DFT results

rev-vdW-DF2 predicts that the reaction Ta(N(CH3)2)5(g) + 3 Al(CH3CH(CH2)CH3)3(g) → Al3Ta(s) + 9/2 CH3CH(CH3)CH3(g) + 9/2 CH3C(CH2)CH3(g) + 5 CH3NCH2(g) + 5/2 H2(g) (remark: this method missed its lab check, putting depositions too far uphill) has an E$_{elec}$(products) − E$_{elec}$(reactants) of 5.69 eV, a free energy of reaction, ΔG$_{r}$, at 200 °C and a partial pressure of 1 bar for each gas of -4.40 eV, a free energy of reaction, ΔG$_{r}$, at 300 °C and a partial pressure of 1 bar for each gas of -6.27 eV and a free energy of reaction, ΔG$_{r}$, at 400 °C and a partial pressure of 1 bar for each gas of -8.13 eV.
r2SCAN+rVV10//rev-vdW-DF2 gives the reaction Ni(tmeda)Cl2(g) + 11/3 AlH3(N(CH3)3)(g) → NiAl3(s) + 2/3 AlCl3(g) + tmeda(g) + 11/3 N(CH3)3(g) + 11/2 H2(g) (tmeda: tetramethylethylenediamine) (remark: this method missed its lab check, putting depositions too far uphill) an E$_{elec}$(products) − E$_{elec}$(reactants) of -2.18 eV, a free energy of reaction, ΔG$_{r}$, at 200 °C and a partial pressure of 1 bar for each gas of -6.22 eV, a free energy of reaction, ΔG$_{r}$, at 300 °C and a partial pressure of 1 bar for each gas of -6.99 eV and a free energy of reaction, ΔG$_{r}$, at 400 °C and a partial pressure of 1 bar for each gas of -7.77 eV.
RPBE//rev-vdW-DF2 gives the reaction CoH(PF3)4(g) + AlH(CH3)2(g) → CoAl(s) + 4 PF3(g) + 2 CH4(g) (remark: this method missed its lab check, putting depositions too far uphill) an E$_{elec}$(products) − E$_{elec}$(reactants) of -1.50 eV, a free energy of reaction, ΔG$_{r}$, at 200 °C and a partial pressure of 1 bar for each gas of -4.17 eV, a free energy of reaction, ΔG$_{r}$, at 300 °C and a partial pressure of 1 bar for each gas of -4.71 eV and a free energy of reaction, ΔG$_{r}$, at 400 °C and a partial pressure of 1 bar for each gas of -5.23 eV.
optB88-vdW//rev-vdW-DF2 predicts that the reaction Ru(acac)2(CO)2(g) + 19/3 O3(g) → Ru(s) + 6 CO2(g) + 6 CO(g) + 7 H2O(g) (acac: acetylacetonate) (remark: this method missed its lab check, putting depositions too far uphill) has an E$_{elec}$(products) − E$_{elec}$(reactants) of -40.71 eV, a free energy of reaction, ΔG$_{r}$, at 200 °C and a partial pressure of 1 bar for each gas of -49.19 eV, a free energy of reaction, ΔG$_{r}$, at 300 °C and a partial pressure of 1 bar for each gas of -50.90 eV and a free energy of reaction, ΔG$_{r}$, at 400 °C and a partial pressure of 1 bar for each gas of -52.59 eV.